| Formula | Symmetry | Functional | Remark | net spin moment [μ_B/atom] |
|---|---|---|---|---|
| FeCo4Al3 | Im-3m | revTPSS | - | 0.62 |
| Be8SnSi7As4P12 | P1 | DFT-HSE06 | - | 0.00 |
| NaCu2NbS4 | Ama2 | DFT-r2SCAN | - | 0.00 |
| Ta3Ga2N | P4_132 | DFT-r2SCAN | - | 0.00 |
| Sm2Pd5Cu5 | Cmmm | DFT-r2SCAN | 4f moments left out | 0.00 |
| SrCu3As2 | C2/m | r2SCAN+rVV10 | - | 0.00 |
| La3AlSn3 | C2/m | r2SCAN+rVV10 | the magnetic order is undecided | 0.07 |
| AuAl35N36 | P3m1 | DFT-r2SCAN | the magnetic order is undecided | 0.03 |
| LiCu2PSe4 | Pmn2_1 | r2SCAN+rVV10 | - | 0.00 |
| NbSiO4 | Amm2 | DFT-r2SCAN | - | 0.00 |
| Hf2ZnAl5 | Pbam | DFT-r2SCAN | - | 0.00 |
| Ca2AlO3I | P4/nmm | DFT-r2SCAN | - | 0.00 |